O<sub>7</sub>P<sub>2</sub>SnZn in P-1, No. 2 by r²SCAN -> electron effective mass m<sub>e</sub>* at 21° to [11−1] 1.5 m_e, conduction-band effective mass 14° off the ac-plane normal 2.8 m_e, effective electron mass at 19° to the c direction 5.7 m_e
C<sub>18</sub>H<sub>12</sub>N<sub>2</sub>NiO<sub>4</sub> in C2/m, No. 12 by r2SCAN+rVV10 -> conduction-band effective mass along c 1.4 m_e, electron m* (∥ b) 4.0 m_e
Nb<sub>10</sub>O<sub>19</sub>SiSr in P6<sub>3</sub>, No. 173 by r²SCAN -> in-plane (ab) electron effective mass 12 m_e, conduction-band effective mass along c 6.5 m_e
AsCa<sub>3</sub>P<sub>2</sub> in P-62m, No. 189 by r2SCAN+rVV10 -> in-plane (ab) electron effective mass 3.1 m_e, conduction-band effective mass along c 0.11 m_e